Simulation summary

Within HSE06 hybrid DFT, NaKTe (sodium potassium telluride) [F-43m] is found to have a calculated E_g of 2.82 eV.
LaTi2SnC [P4/mmm] was studied in HSE06 hybrid DFT, where its calculated E_g equals 0.00 eV.
In the lab, unstrained PbSnS2 (Pnma) shows an optical gap of 1.05 eV. PbSnS2 (lead tin sulfide) [R-3m] ((0001) in-plane biaxial strain of +1.5%) was studied in r2SCAN0 (remark: doubtful), where its calculated E_g equals 0.70 eV.
Zn2Cd3S3Te2 [R3m] was studied in HSE06 hybrid DFT, where its calculated E_g equals 0.73 eV.
Ta3Mo intermetallic [Immm] was studied in HISS, where its calculated E_g equals 0.00 eV.
Within vdW-DF-C09, pyrite-type cadmium peroxide (biaxially strained by -3.6% in the (110) plane, cell otherwise fixed) is found to have a calculated E_g of 1.42 eV.
TiMoWAl intermetallic [P4mm] was studied in HSE06 hybrid DFT, where its calculated E_g equals 0.00 eV.
Within TPSSh, Mg2Pb2S3Se [R3m] is found to have a calculated E_g of 1.88 eV.
Within HSE06 hybrid DFT, HfW2C2 [C2/m] is found to have a calculated E_g of 0.00 eV.
CsRbCd2P2 (cesium rubidium cadmium phosphide) [P4mm] (biaxially strained by +1.6% in the (001) plane, cell otherwise fixed) was studied in PBEsol0+SOC, where its calculated E_g equals 1.69 eV.
As measured, unstrained Cu2ZnGeS4 (stannite, I-42m) has a band gap of 2.25 eV (300 K, direct). Within r2SCAN meta-GGA, stannite copper zinc germanium sulfide (biaxially strained by -1.5% in the (001) plane, cell otherwise fixed) is found to have a calculated E_g of 0.91 eV.
Within HSE06+D3(BJ), Te2Se [P6_3mc] is found to have a calculated E_g of 0.64 eV.
Within optPBE-vdW, rubidium auride [Fm-3m] is found to have a calculated E_g of 2.33 eV.
Within GGA-PBEsol, CoIr3Ge4 (cobalt iridium germanide) [Pm] is found to have a calculated E_g of 0.00 eV.
Within HSE06 hybrid DFT, TiZrBi [I4/mmm] is found to have a calculated E_g of 0.00 eV.
ordered In0.8Al0.2N [I-4m2] was studied in GGA-PBEsol (remark: doubtful: the gap is so narrow that the bands may be crossed or inverted), where its calculated E_g equals 0.07 eV.
Within HSE06 hybrid DFT, HfNb2N (hafnium niobium nitride) [P4/nmm] ((001) in-plane biaxial strain of +3%) is found to have a calculated E_g of 0.00 eV.
When unstrained InSb (ZnS type, F-43m) is measured, the band gap is 0.17 eV (298 K). Within HISS, indium antimonide (uniaxially strained by -2% along [110]) is found to have a calculated E_g of 0.70 eV.
BaCdBiF (barium cadmium bismuth fluoride) [P4/nmm] (at the lattice parameters of BaMgBiF) was studied in HSE06 hybrid DFT, where its calculated E_g equals 0.83 eV.
Y2ZnAl3 intermetallic [P3m1] (at the lattice parameters of Y2ZnGa3) was studied in HSEsol+SOC, where its calculated E_g equals 0.00 eV.
Within DFT-LDA, HgAlSbTe [R3m] is found to have a calculated E_g of 0.41 eV.
Experimentally, unstrained NaF (Fm-3m) has a band gap of 11.5 eV (approximate). Within HSEsol, B1 sodium fluoride ((111) in-plane biaxial strain of +3%) is found to have a calculated E_g of 8.24 eV.
CaScPt2Zn intermetallic [I-4m2] was studied in HSE06 hybrid DFT, where its calculated E_g equals 0.00 eV.
Within ωB97X, Sc2CdO4 (scandium cadmium oxide) [R3m] (at the lattice parameters of Sc2ZnO4) is found to have a calculated E_g of 9.04 eV.
Within GGA-PBEsol, LaPd2 intermetallic [Fd-3m] is found to have a calculated E_g of 0.00 eV.
Within PBEsol+D3(BJ), CdZn2S2Se [I-4m2] (under 1 GPa) is found to have a calculated E_g of 1.22 eV.
Within HSE06 hybrid DFT, WAl intermetallic [Pmma] (at the lattice parameters of WIr) is found to have a calculated E_g of 0.00 eV.
InAl2BN4 [P-42m] (under 2.5 GPa) was studied in GGA-PBEsol, where its calculated E_g equals 2.04 eV.
Within HSE06 hybrid DFT, CaRh2GaSi [I4mm] (at 10 GPa) is found to have a calculated E_g of 0.00 eV.
In experiments on GaTe (monoclinic, C2/m), the band gap is 1.7 eV. Within vdW-DF-C09, gallium telluride [Fmm2] (remark: doubtful: the gap is so narrow that the bands may be crossed or inverted) is found to have a calculated E_g of 0.02 eV.
LaPdGaAl intermetallic [R3m] was studied in optB88-vdW, where its calculated E_g equals 0.00 eV.
Within HSE06 hybrid DFT, MnNiTe4 (manganese nickel telluride) [P2/m] is found to have a calculated E_g of 0.00 eV.